{"formula": "Cu(111) (clean surface)", "case": "ordered monolayer of the thiol C10H5F17S (R-SH → RS* + ½ H2, R = 1H,1H,2H,2H-perfluorodecyl), areal density 3.64 nm⁻², 2-molecule supercell", "xc": "rev-vdW-DF2", "remark": "without the metal adatoms that real thiolates bind", "number of gauche defects in the chains [per cell]": 1, "average number of molecule–surface bonds [per molecule]": 3, "mean bond length between adsorbate S and surface Cu [Å]": 2.48}
{"formula": "unmodified HfO2(-111) in the monoclinic phase", "case": "ordered monolayer of the alcohol C18H38O (R-OH → RO* + H*, R = octadecyl, H* on a surface anion), areal density 2.29 nm⁻², 1-molecule supercell", "xc": "rev-vdW-DF2", "number of gauche defects in the chains [per cell]": 0, "average number of molecule–surface bonds [per molecule]": 1, "adsorbate–surface O–Hf bond length [Å]": 2.02}
{"formula": "bare α-Al2O3(0001) slab", "case": "ordered monolayer of the alcohol C4H10O (R-OH → RO* + H*, R = butyl, H* on a surface anion), areal density 2.56 nm⁻², 1-molecule supercell", "xc": "rev-vdW-DF2", "number of gauche defects in the chains [per cell]": 0, "average number of molecule–surface bonds [per molecule]": 1, "adsorbate–surface O–Al bond length [Å]": 1.72}
{"formula": "bare W(110)", "case": "ordered monolayer of the amine C4H11N (R-NH2 → RNH2*, R = butyl), 4.72 molecules per nm², 1 per cell", "xc": "rev-vdW-DF2", "number of gauche defects in the chains [per cell]": 0, "average number of molecule–surface bonds [per molecule]": 1, "adsorbate–surface N–W bond length [Å]": 2.32}
{"formula": "Ru(0001) (clean surface)", "case": "ordered monolayer of the alkyne C20H38 (R-C≡CH → RCC* + ½ H2, R = octadecyl), areal density 4.54 nm⁻², 2-molecule supercell", "xc": "rev-vdW-DF2", "number of gauche defects in the chains [per cell]": 0, "average number of molecule–surface bonds [per molecule]": 6, "mean bond length between adsorbate C and surface Ru [Å]": 2.14}